Calculated properties

Within DFT-PBEsol, Zn substituting for In (site 2 of 2) in ScIn2AlO6 in R3 (12.5% Zn) is found to have a lattice constant a of 5.252 Å, a lattice constant c of 13.99 Å, a mean distance from the doped site to its 6 nearest neighbours of 2.175 Å and a change in volume per atom of -0.811 %.

Within HSEsol, a 2D sheet of Mo2NbReS8 is found to have an electron affinity of 4.2 eV.

Within WC, Be3ZnS2Se2 in R3m is found to have an electron effective mass of 0.36 electron masses.

A sheet of In2TeSe in R3m (1 layer) was studied in PBE+D3(BJ), where its formation energy equals -0.3 eV per atom.

A neutral Cu interstitial in TaMoSe3Te in P3m1 (24-atom cell) was studied in rev-vdW-DF2, where its largest shift of a host atom equals 0.296 Å.

tetragonal TlInTe2 was studied in BLYP, where its theoretical band gap equals 0.6 eV. Experimentally, TlInTe2 (I4/mcm) has a band gap of 0.86 eV (indirect).

Within MS2, a (100)-oriented surface of stishovite (SiO2) in P42/mnm (4.2 Å thick film) is found to have an electron affinity of 4.1 eV. When SiO2 (amorphous) is measured, the electron affinity is 0.9 eV (300 K, approximate).

Within DFT-r2SCAN, Al substituting for Ge in WGe2 in I4/mmm (1 in 18) is found to have a density of states within about 0.4 eV of the Fermi level of 0.241 states/eV per atom.